{"compound": "bare W(110) versus amorphous HfO2 with 6.7 OH per nm²", "system": "initial uptake of tetrakis(dimethylamido)hafnium with no inhibitor, precursor at 10 Pa", "method": "transition-state theory on r2SCAN+rVV10 (no better than guessing on published processes)", "remark": "this method missed its lab check on sticking probabilities; first steps on ideal surfaces, not a film's selectivity; one patch of a glass that a learned potential made; this approach missed its lab check on selectivity; uptake on W(110) may be too high", "log10 of the uptake selectivity for W(110) over HfO2 (ratio of rates) at 150 °C": 0.0, "log10 of the uptake selectivity for W(110) over HfO2 (ratio of rates) at 250 °C": 0.0, "log10 of the uptake selectivity for W(110) over HfO2 (ratio of rates) at 350 °C": 0.0}